mBJ gives aluminum niobate (AlNbO₄) (space group P4̄m2, tetragonal) a calculated energy band gap of 3.01 eV.